{"compound": "reduced-density amorphous InGaZnO₄ (ρ = 5.53 g cm⁻³)", "system": "Ga atom (bonded to 4 O at 1.82 to 1.86 Å), defect-free, quenched sample 3", "method": "HSE06 on r2SCAN geometries", "remark": "such values missed their lab check; a learned potential made the glass", "nuclear quadrupole coupling constant C_Q of ⁷¹Ga [MHz]": 22.9}